First-principles data

With HSE06 with spin-orbit coupling where it matters, we obtain for orthorhombic ZnSiN2 (Pmc2_1) an electron effective mass of 0.35 mₑ. Calculations on tetragonal Sr2Al(PO4)(OH)4 (I-4) with HSE06 with spin-orbit coupling where it matters, over all directions yield an electron effective mass of 0.47 mₑ. With HSE06 with spin-orbit coupling where it matters, over all directions, we obtain for Al2Ge2O7 (Fdd2) an electron effective mass of 0.40 mₑ. With r2SCAN, without spin-orbit coupling, over all directions, we obtain for monoclinic MgZnAl2GeTe3 (Pc) an electron effective mass of 0.37 mₑ. With HSE06 with spin-orbit coupling where it matters, we obtain for monoclinic Sc2Ga4O9 (C2/m) an electron effective mass of 0.49 mₑ. With r2SCAN+rVV10, without spin-orbit coupling, over all directions, we obtain for triclinic ordered ZnBe4Se3.5S1.5 (P1) an electron effective mass of 0.51 mₑ. Calculations on orthorhombic ZnBeO2 (Pmc2_1) with r2SCAN, without spin-orbit coupling, over all directions yield an electron effective mass of 0.39 mₑ. Calculations on trigonal CaMgS2 (P3m1) with r2SCAN+rVV10, without spin-orbit coupling, over all directions yield an electron effective mass of 0.50 mₑ. Calculations on trigonal Rb2PrTe2Br (P-3m1) with r2SCAN+rVV10 yield an electron effective mass of 0.69 mₑ. With r2SCAN, we obtain for Y2(CN2)3 (R-3c) an electron effective mass of 1.67 mₑ. With r2SCAN, we obtain for rhombohedral BaSnF6 (R-3) an electron effective mass of 0.69 mₑ. With r2SCAN, without spin-orbit coupling, over all directions, we obtain for cubic perovskite SrSiO3 an electron effective mass of 0.34 mₑ.